DFT results

PBEsol gives Cu2SnS3 (space group Cc) a reflectance at 589 nm of 26.93 %, a real part of the complex refractive index at 589 nm of 2.684, a k (589 nm) of 1.059, a real part of the complex refractive index at 193 nm of 2.289 and a k (193 nm) of 1.802. r2SCAN gives NiHgGa (space group P42/mmc) a reflectance at 589 nm of 44.36 %, a real part of the complex refractive index at 589 nm of 3.202, a k (589 nm) of 2.315, a real part of the complex refractive index at 193 nm of 0.963 and a k (193 nm) of 1.908.